Computed values

crystal, space group, theory, cell volume per atom [Å^3/atom]
rhombohedral Cs4Rb8Cu12V7SbO32, #160, r2SCAN, 18.3
tetragonal LuZn(PO4)(SO4), #119, r2SCAN, 11.1
tetragonal YSn2O3Cl, #129, r²SCAN+rVV10, 17.0
hexagonal Cu5Zr12N18, #189, r2SCAN, 13.6
monoclinic ZrSe2S, #11, optB86b-vdW, 22.5
triclinic Ni2Mo3O11, #2, r²SCANh, 12.2
orthorhombic Ir3GeSi2, #62, r2SCAN, 14.6
antiperovskite Mg3SbN, -, r2SCAN, 16.4